First-principles data

1. Na2VAs2 [Ibam]: r2SCAN meta-GGA electron mass (along c) 0.13 m_e, electron mass (along a) 5.8 m_e, electron mass (along b) 9.8 m_e
2. barium yttrium niobate [C2/m, No. 12]: r2SCAN meta-GGA electron mass (along b) 0.68 m_e, electron mass (along c) 0.70 m_e, electron mass (normal to the bc plane) 1.3 m_e
3. Na₂Sc₂RhO₆ [C2/m, No. 12]: r2SCAN meta-GGA electron mass (along b) 3.5 m_e, electron mass (along a) 6.7 m_e
4. Ca₄O₃F₂ [C2/m, No. 12]: r2SCAN meta-GGA electron mass (at 16° from [101]) 0.46 m_e, electron mass (along b) 0.66 m_e, electron mass (at 3° from [10−1]) 0.67 m_e
5. KAuTe₂ [P4/mbm, No. 127]: r2SCAN+rVV10 electron mass (in the ab plane) 2.8 m_e, electron mass (along c) 0.24 m_e
6. Li₄NpS₅ [I4/m, No. 87]: r2SCAN meta-GGA electron mass (in the ab plane) 7.2 m_e, electron mass (along c) 1.4 m_e
7. CaAg₂SiTe₄ [I4̄2m, No. 121]: r2SCAN+rVV10 electron mass (in the ab plane) 0.99 m_e, electron mass (along c) 0.81 m_e
8. KNa₂CuO₂ [I4mm, No. 107]: r2SCAN meta-GGA electron mass (in the ab plane) 1.1 m_e, electron mass (along c) 0.52 m_e
9. C22H24Er2O16 [P-1]: r2SCAN+rVV10 electron mass (at 30° from [101]) 14 m_e, electron mass (at 5° from [10−1]) 28 m_e
10. Tl₂CaMnBr₆ [R3̄, No. 148]: r2SCAN+U+rVV10 electron mass (in the ab plane) 0.99 m_e, electron mass (along c) 0.52 m_e
11. CsRbBi [R3m]: r2SCAN+rVV10 electron mass (in the ab plane) 0.26 m_e, electron mass (along c) 0.69 m_e
12. Cs₂RbPbBr₅ [Immm, No. 71]: r2SCAN+rVV10 electron mass (along a) 0.10 m_e, electron mass (along b) 3.4 m_e